Compound & Space group & Case & Functional & Remark & Result \\
\hline
NiCu$_{5}$Al$_{4}$(010) & Cm & 4.1 Å thick & WC & - & work function 4.47 eV \\
RbKBrI & P4/mmm & (110) surface, 6.9 Å film & HSE06+D3(BJ) & - & electron affinity 1.44 eV \\
HfP2S6 & Fdd2 & Ge substituting for P, 1 in 8 & HSE06 hybrid DFT & doubtful: it includes the strain energy of another functional's geometry & substitution energy 1.71 eV \\
Na$_{2}$AcYS$_{4}$ & P2/m & neutral S vacancy (V$_{\mathrm{S}}$) (next to 1 Ac, 3 Na and 2 Y), 32 atoms/cell & HLE16 & - & calculated widest gap near the Fermi level 2.782 eV; calculated gap between filled and empty levels 0.440 eV \\
Ti$_{2}$NbMoC$_{4}$(11$\bar{2}$0) & R$\bar{3}$m & 6.1 Å thick & r2SCAN meta-GGA & - & density of states within about 0.2 eV of the Fermi level 0.522 states/eV per atom \\
HfZrNb2Sn2 & I4mm & - & r2SCAN meta-GGA & - & lattice constant a 4.046 Å; lattice constant c 15.43 Å \\
Rb$_{2}$Cd$_{2}$OSe$_{2}$ & C2/m & neutral Rb vacancy (V$_{\mathrm{Rb}}$), relative to the pure elements, supercell of 28 atoms & vdW-DF-cx & doubtful: it includes the strain energy of another functional's geometry & formation energy 3.84 eV \\
PbSO3 & P21/m & (010) surface, 5.3 Å film & DFT (PBEsol) & - & electron affinity 2.93 eV \\
CuI$_{2}$Cl & P2$_{1}$/m & - & DFT-LDA & - & hole mass (harmonic mean over directions) 0.897 m_e; shear modulus (Hill average) 11.62 GPa; Young's modulus (Hill average) 30.98 GPa; highest zone-centre vibration of the computed cell 251.1 cm⁻¹; Poisson's ratio (Hill average) 0.333; longitudinal speed of sound in a polycrystal 2.908 km/s \\
Sr$_{2}$TcO$_{4}$ & - & (001)-oriented film, approximately 13 Å thick, with Pb on the outermost Sr sites & TM & - & work function 2.65 eV \\
SrTcO$_{3}$ & C2/m & - & SOGGA & - & mean electron effective mass 1.55 m_e \\
Ta3Te4 & P63/m & - & DFT (PBEsol) & - & formation energy -0.31 eV/atom \\
MoNi2Al & P4/mmm & (110) surface, 7.6 Å film & r2SCAN+rVV10 & - & density of states within about 0.2 eV of the Fermi level 0.770 states/eV per atom \\
SrHF & P4/nmm & (101) surface, 13.3 Å film & LAK & - & calculated smallest direct gap 3.503 eV \\
Zr3N2 & Immm & - & r2SCAN meta-GGA & - & lattice constant a 3.283 Å; lattice constant b 4.511 Å; lattice constant c 9.900 Å; density 6.834 g/cm³; mean distance to the nearest neighbour 2.263 Å; shortest distance between two atoms 2.253 Å \\
BaPd$_{2}$Ge(11$\bar{2}$0) & P6$_{3}$/mmc & 10.9 Å thick & HSE06 hybrid DFT & doubtful: it includes the strain energy of another functional's geometry & surface energy 0.81 J/m2 \\
CuO$_{2}$Br & - & (11$\bar{2}$0)-oriented film, about 9 Å thick, orientation given in the ordered crystal's axes, with cobalt in place of the outermost copper & DFT (PBEsol) & - & work function 5.70 eV \\
strontium iron niobate(010) & P2$_{1}$/c & 11.1 Å thick & GAM & not the ground state & electron affinity 4.28 eV \\
HfSTe & - & 2D sheet & r2SCAN meta-GGA & - & electron affinity 4.82 eV \\
Sr$_{2}$PtAuN & P4/mmm & neutral Au vacancy (V$_{\mathrm{Au}}$), 30 atoms/cell & vdW-DF3-opt1 & - & density of states within about 0.4 eV of the Fermi level 0.461 states/eV per atom \\
Fe2Co3Pt5 & P4/mmm & (110) surface, 5.7 Å film & DFT (PBEsol) & - & work function 5.18 eV \\
Hf$_{4}$Ir$_{3}$RhAs$_{4}$ & P$\bar{4}$3m & - & r2SCAN meta-GGA & - & elastic Debye temperature 285.5 K \\
TiRhCu(110) & I4mm & 4.4 Å thick & HSE06 hybrid DFT & - & calculated band gap 0.00 eV \\
Pt$_{7}$ZnSi$_{2}$ & I4/mmm & Ni-on-Pt substitution (Ni$_{\mathrm{Pt}}$) (11-fold site), 1 in every 21 substituted & r2SCAN meta-GGA & - & density of states within about 0.4 eV of the Fermi level 0.408 states/eV per atom \\
Pb$_{3}$Sn$_{2}$Se$_{2}$Te$_{3}$(11$\bar{2}$0) & R3m & 8.8 Å thick & r2SCAN meta-GGA & - & calculated smallest direct gap 1.033 eV \\
Nb$_{4}$CrN$_{5}$ & I4/m & - & HSE06 hybrid DFT & doubtful: it includes the strain energy of another functional's geometry & formation energy -0.99 eV/atom \\
MgTi2Pt2 & P4/mbm & (101) surface, 9.6 Å film & HSE12s & doubtful: it includes the strain energy of another functional's geometry & surface energy 1.87 J/m2 \\
CdCl2 & R-3m & sheet, 1 layer & vdW-DF-cx & - & ionization energy 8.03 eV \\
Zr$_{2}$Te(100) & C2/m & 22.8 Å thick & r2SCAN+D3(BJ) & - & density of states within about 0.2 eV of the Fermi level 0.838 states/eV per atom \\
Nb5Ge3 & Fmmm & Be substituting for Ge (10-fold site), 1 in 12 & r2SCAN+SOC & doubtful: it includes the strain energy of another functional's geometry & substitution energy 1.33 eV \\
ScFe$_{4}$P$_{2}$ & P4$_{2}$/mnm & Cu-on-Fe substitution (Cu$_{\mathrm{Fe}}$), 1 in every 16 substituted & r2SCAN meta-GGA & - & lattice constant a 7.186 Å; lattice constant c 3.540 Å; mean distance from the doped site to its 9 nearest neighbours 2.514 Å; change in volume per atom -0.109 % \\
La$_{2}$RuPd & Fm$\bar{3}$m & - & r2SCAN meta-GGA & - & lattice constant a 7.210 Å; density 8.600 g/cm³; mean distance to the nearest neighbour 3.122 Å; shortest distance between two atoms 3.122 Å \\